Simulation summary

Calculations on Pt2BeZn [P4/mmm] with DFT-PBE yield a D_calc of 14.73 g/cc, an energy relative to competing phases of -11 meV atom⁻¹, an E_coh per atom of 4.64 eV atom⁻¹ and a density of states at the Fermi energy of 0.21 per eV per atom.